## bare m-HfO2(-111) surface, Cl atom (bonded to Zr) of intact adsorbed ZrCl4, surface coverage 0.76 nm⁻²
HSE06 ΔSCF on r²SCAN+rVV10 geometries results
remark: not checked against measurements; partly dissociated, with a bond stretched by over 18%
Cl 2p3/2 binding energy shift relative to Cl bonded to Zr in gas-phase ZrCl4: -2.20 eV

## amorphous-phase InGaZnO4, O atom (bonded to 1 In and 2 Ga; 2.61 Å from the defect) at an O vacancy holding one H (charge -1; as H on metal; the missing O was bonded to 2 In and 1 Ga; nearest metals In at 1.9 Å, In at 2.5 Å, Ga at 3.1 Å, Ga at 3.7 Å and Ga at 3.8 Å)
r²SCAN results
remark: such values missed their lab check; a learned potential made the glass; it may ionize in a larger cell; metals trap two of the electrons, and in HSE06 such forms are almost never as stable as charge +1
NQCC C_Q for ¹⁷O: 6.89 MHz
η (EFG): 0.05

## amorphous Al2O3 with 7.2×10¹⁴ OH/cm², bis(ethylcyclopentadienyl)ruthenium adsorbed on a full inhibitor layer of acetic acid (bound by AcOH + OH* → C2H3O2* + H2O; 5.4 per nm²), surface cell area 1.11 nm²
r²SCAN+rVV10 results
remark: not checked against measurements; crowded by its periodic images; one patch of a glass that a learned potential made; the reference layer relaxed to a lower form; the slab has a lower form
energy change on adsorption of the intact molecule (negative if bound): -0.82 eV

## orthorhombic Ni2Si in Pnma, F at a vacancy trap on the Si sublattice, vacancy creation plus F insertion beside 10 Ni, HF dissociating to supply F and give off H2, removed Si at the pure element's chemical potential
r²SCAN+rVV10 on rescaled r²SCAN geometries results
remark: not checked against measurements
dissolution energy neglecting zero-point vibrations: 3.87 eV
dissolution energy with r2SCAN zero-point correction: 3.79 eV

## H-passivated Si(110) with a single H bonded to every outermost Si atom, reaction Si-H* + SiHCl3 → Si-SiHCl2* + HCl, surface cell area 1.25 nm²
ωB97M-V//r²SCAN+rVV10 results
remark: not checked against measurements
ΔE_rxn (separated reactants → adsorbed products): 0.56 eV
overall energy change of reaction from isolated reactants to isolated products: 0.80 eV
annealed-surface reaction energy, separated reactants to separated products: 0.66 eV
energy required to desorb the gaseous product: 0.24 eV

## non-crystalline In–Ga–Zn oxide with [In]:[Ga]:[Zn] = 10:1:1, O atom (bonded to 2 In, 1 Ga and 1 Zn at 1.88 to 2.15 Å), defect-free quenched configuration #4
HSE06 on r²SCAN geometries results
remark: such values missed their lab check; a learned potential made the glass
NQCC C_Q for ¹⁷O: 2.57 MHz

## Ce-alloyed polar Pca2₁ Hf0.5Zr0.5O2 with Ce on 6.25% of cation sites, zero pressure, single Hf15Zr15Ce2O64 SQS realization, uniform (no nucleation or domain walls) switching via Pbcm with through-plane O displacement past the cations
DFT-LDA results
remark: the same calculation in r2SCAN+rVV10 missed its lab check; real films switch at far lower fields
Ec,int from the path's maximum slope, forward direction: 16.5 MV/cm
intrinsic coercive field for backward switching, from the steepest slope of the energy path: 16.5 MV/cm

## MoSi2, (2 1 -1) surface, C11b structure, unreconstructed, vicinal to (110), third lowest-energy edge termination in PBEsol at midway chemical potentials, whose least coordinated atom is Mo with 5 neighbours, with 1 fewer Si atom per period than the crystal and its terraces would have
LDA on rescaled PBEsol geometries results
remark: not checked against measurements
surface energy σ (chemical potentials midway between the pure elements' limits): 3.33 J m⁻²

## the reaction AlH(CH3)Cl* → AlHCl* + CH3* on Al/Sc-terminated Al3Sc(111)
harmonic transition-state theory on RPBE//rev-vdW-DF2 results
log10 of the forward rate constant in s⁻¹ at 200 °C: 4.5
log10 of the forward rate constant in s⁻¹ at 300 °C: 5.9
log10 of the forward rate constant in s⁻¹ at 400 °C: 6.9
log10 of the reverse reaction rate per site in s⁻¹ at unit coverages and 300 °C: 7.8
log10 of the reactive sticking probability at 300 °C: -2.9

## α-quartz SiO2, Ag incorporated on the Si sublattice (Ag(Si)), charge 0, spin 1/2, about C2 symmetry, nucleus: Si with 4 O at 1.60 to 1.62 Å, 3.6 Å from the atom with the most spin, mean of 2 alike
PBEsol on HSE06 geometries results
remark: HSE06, which gave the structure, may spread the hole too far; the isotropic part lacks core polarization
Si-29 contact hyperfine constant: -5.18 MHz
anisotropic ²⁹Si hyperfine constant b (A∥ = a + 2b): -0.61 MHz

## GaAs, N in an interstitial position (N(i)), N_defect = 1e20 cm^-3, charge state -1, free-carrier scattering omitted
PBEsol (partly with r²SCAN force constants) + T-matrix and Boltzmann transport results
remark: the same calculation in r2SCAN missed its lab check on dopants that give free carriers; the defect's scattering is probably a little low; from a small supercell, whose images affect the defect strongly; rough, as it relaxed to another structure than r2SCAN's; that move may be an artifact of one k-point; rough, as its distortion may be an artifact of one k-point
phonon thermal conductivity kph at 300 K for a Casimir length of 20 nm: 4.56 W m-1 K-1
phonon thermal conductivity kph at 300 K for a Casimir length of 100 nm: 8.01 W m-1 K-1
phonon thermal conductivity kph at 300 K for a Casimir length of 1000 nm: 12.2 W m-1 K-1

## aq. reaction producing H2O + SiF(OH)(SiH3)(OSiH3) from H2O2 + SiF(OH)(SiH3)2, in pure water, 1 M undissociated molecules, continuum solvation only
DLPNO-CCSD(T)/CBS//B3LYP-D4 plus ωB97M-V/SMD solvation results
remark: checked against only a few measurements
ΔG_rxn at 25 °C: -557.9 kJ mol⁻¹